NbMn4Al8 (I4/mmm) was studied in r2SCAN meta-GGA, where its magnetic moment per atom equals 0.75 μB per atom. CrHfF6 (I4/mmm) was studied in r2SCAN+U, where its volume per atom equals 17.3 Å³ per atom. orthorhombic Na2FeO4 (Cmcm) was studied in GGA-PBE, where its volume per atom equals 14.2 Å³ per atom. CsBaPaZrO6 (F-43m) was studied in r2SCAN meta-GGA, where its formation enthalpy equals -3.40 eV atom⁻¹.